Task: estimate the r2SCAN on HSE06 geometries result for N on O's site next to interstitial Cu in monoclinic HfO2 (P21/c) (charge +1, spin 1/2, on the O site with 3 Hf at a mean 2.08 Å, about C1 symmetry, nucleus: Cu with 1 N at 1.90 Å, 3 O at 1.94 to 1.95 Å and 2 Hf at 2.52 to 2.54 Å, part of the defect and with the most spin) (remark: not checked against measurements).
Answer: ⁶³Cu quadrupole coupling constant CQ -4.83 MHz